## Hf3Pd (P4/mmm)
LAK results
E_form: -0.27 eV/atom

## Ba5S4Se (C2/m)
PET-OMat-S (machine-learned potential) results
E_form: -2.08 eV/atom

## CaNiGe (P4/nmm)
rSCAN results
remark: doubtful: it includes the strain energy of another functional's geometry
E_form: -0.56 eV/atom

## NbAl3 (niobium trialuminide) (P4/mmm)
DFT-HSE06 results
E_form: -0.19 eV/atom
observed: NbAl3 (I4/mmm): formation enthalpy = -28.4 kcal/mol, or -0.308 eV/atom (298 K)